Crystal; System; Method; Remark; Dissociation energy at 0 K [eV]
the gas-phase dissociation Sn(tBu)(NMe2)3⁺ → Sn(tBu)(NMe2)2 + NMe2⁺; -; ωB97M-V//ωB97X-D3(BJ); "not checked against measurements; a ground state's spin is unsure; the ion is taken intact, though it has a lower isomer"; 4.42
the gas-phase dissociation Al(SiMe3)Cl⁻ → AlCl⁻ + SiMe3; -; ωB97M-V//ωB97X-D3(BJ); not checked against measurements; 2.54
the gas-phase dissociation Ni(O2CH)⁻ → Ni + O2CH⁻; -; ωB97M-V//ωB97X-D3(BJ); "not checked against measurements; a ground state's spin is unsure"; 1.51
gas-phase dissociation CH2FCH=CH2⁺ → allyl⁺ + F; parent molecule: 3-fluoropropene, allyl: allyl radical; ωB97M-V//ωB97X-D3(BJ); not checked against measurements; 2.39
formation of the F⁺ fragment ion from gaseous SiHF2⁺ by neutral loss of SiHF; -; ωB97M-V//ωB97X-D3(BJ); not checked against measurements; 14.20
gas-phase dissociation ZnCl2(OH2)⁻ (in loosely held pieces) → ZnCl(OH2)⁻ (as loosely held pieces) + Cl; -; ωB97M-V//ωB97X-D3(BJ); not checked against measurements; 3.37
the gas-phase dissociation Mg(NH2)(NEt2)⁺ → Mg(NH2) + NEt2⁺ (rearranged); -; ωB97M-V//ωB97X-D3(BJ); not checked against measurements; 1.12
the gas-phase dissociation RhH(CO)2⁺ → RhH(CO) + CO⁺; -; ωB97M-V//ωB97X-D3(BJ); not checked against measurements; 7.87
gas-phase dissociation C2Cl4⁻ → CCl2⁻ + CCl2; parent molecule: tetrachloroethylene; ωB97M-V//ωB97X-D3(BJ); not checked against measurements; 3.88
the gas-phase dissociation PdOBr⁺ → PdBr + O⁺; -; ωB97M-V//ωB97X-D3(BJ); "not checked against measurements; a ground state's spin is unsure; spin-contaminated"; 6.06
gas-phase reaction PtOCl2⁻ → PtCl2 + O⁻; -; ωB97M-V//ωB97X-D3(BJ); not checked against measurements; 4.77
unimolecular decomposition of the free CF2BrI cation to Br + CF2I⁺; -; ωB97M-V//ωB97X-D3(BJ); not checked against measurements; 0.76
[Bi(NH2)]⁻ → NH2 + Bi⁻ (gas phase); -; ωB97M-V//ωB97X-D3(BJ); not checked against measurements; 1.94
gas-phase dissociation MoOCl(OtBu)⁻ → MoO(OtBu)⁻ + Cl; -; ωB97M-V//ωB97X-D3(BJ); not checked against measurements; 4.92
unimolecular decomposition of the free WOCl4(OH2) cation to O + WCl4(OH2)⁺; -; ωB97M-V//ωB97X-D3(BJ); not checked against measurements; 3.59
the gas-phase dissociation Ru(CO)4(SMe2)⁺ → Ru(CO)4⁺ + Me2S; -; ωB97M-V//ωB97X-D3(BJ); "not checked against measurements; far from the other functionals"; 1.58
the gas-phase dissociation Se(SiH3)Cl⁺ → Se(SiH3) + Cl⁺; -; ωB97M-V//ωB97X-D3(BJ); not checked against measurements; 6.59
the gas-phase dissociation AlPhCl⁻ → AlPh⁻ + Cl; -; ωB97M-V//ωB97X-D3(BJ); not checked against measurements; 5.22
gas-phase dissociation TiCl3(OEt)⁻ → TiCl2(OEt) + Cl⁻; -; ωB97M-V//ωB97X-D3(BJ); not checked against measurements; 2.63
the gas-phase dissociation SiCl3(acac)⁻ → SiCl2(acac) + Cl⁻; acac: acetylacetonato; ωB97M-V//ωB97X-D3(BJ); not checked against measurements; 0.93
gas-phase dissociation Et2S2⁻ → CH3CH2SS⁻ + C2H5; parent molecule: diethyl disulfide; ωB97M-V//ωB97X-D3(BJ); not checked against measurements; 0.92
gas-phase dissociation FeH2(CO)2⁺ (rearranged) → FeH2(CO)⁺ (rearranged) + CO; -; ωB97M-V//ωB97X-D3(BJ); "not checked against measurements; unsure, as CCSD(T) disagrees"; 1.08
gas-phase dissociation InMeF(dmp)⁺ → InF(dmp)⁺ + CH3; dmp: 3-dimethylaminopropyl; ωB97M-V//ωB97X-D3(BJ); not checked against measurements; 1.05
gas-phase dissociation GaF3(py)⁻ → GaF2(py) + F⁻; py: pyridine; ωB97M-V//ωB97X-D3(BJ); not checked against measurements; 3.57
the gas-phase dissociation HfOCl2⁺ → HfOCl⁺ + Cl; -; ωB97M-V//ωB97X-D3(BJ); not checked against measurements; 2.39
the gas-phase dissociation MoO2Cl2(OH2)⁻ (in loosely held pieces) → MoO2Cl2⁻ + H2O; -; ωB97M-V//ωB97X-D3(BJ); not checked against measurements; 0.39
gas-phase C2H4 elimination from ScCl3(C2H4)⁻ yielding ScCl3⁻; -; ωB97M-V//ωB97X-D3(BJ); not checked against measurements; 0.84
the gas-phase dissociation BMe(OiPr)⁺ → BMe⁺ + OiPr; -; ωB97M-V//ωB97X-D3(BJ); not checked against measurements; 8.13
gas-phase O2CH elimination from In(O2CH)2⁻ yielding In(O2CH)⁻; -; ωB97M-V//ωB97X-D3(BJ); not checked against measurements; 4.80
gas-phase dissociation SiMe3I⁺ → SiMe3 + I⁺; -; ωB97M-V//ωB97X-D3(BJ); not checked against measurements; 5.10
unimolecular decomposition of the free Al(GeH3)Cl2 cation to Cl + Al(GeH3)Cl⁺; -; ωB97M-V//ωB97X-D3(BJ); not checked against measurements; 2.28
the gas-phase dissociation ZrCl4(NH3)⁺ → ZrCl4⁺ + NH3; -; ωB97M-V//ωB97X-D3(BJ); not checked against measurements; 2.23